First-principles data

Crystal, Symmetry, Case, Theory, Remark, Conduction-band effective mass [m₀], observed
BiPSe4, Cm, -, DFT-PBE, doubtful: the gap is so narrow that the bands may be inverted, 0.30, -
Pb3ZrTi2O9, "P4mm, no. 99", (001) in-plane biaxial strain of +2.25%, PBE+U, -, 1.03, -
BaAg2O2, I41/amd, +0.5% biaxial strain in the (110) plane, PW91, doubtful: the differences between the cells may be largely numerical noise or rounding, 0.75, -
KBaZrNbO6, "F-43m, no. 216", "+1.6% equibiaxial strain in (001), other strain components zero", SCAN, -, 0.53, -
Ge4SSe3, Pm, -, WC, -, 0.23, -
cubic RbPbI3, "Pm-3m, no. 221", -, WC, -, 0.16, -
B6N5Sb, R32, -, GFN1-xTB (tight binding), -, 1.06, -
ZnS, P63mc, +2% biaxial strain in the (0001) plane, DFT-PBE, -, 0.18, unstrained ZnS (phase not stated): electron mass 0.27 m_e